Computed values

Formula	Symmetry	Case	Functional	Electron band mass [m0]
PbGe3Si2N8	Pm	-2.4% uniaxial strain along [010]	PBE	0.34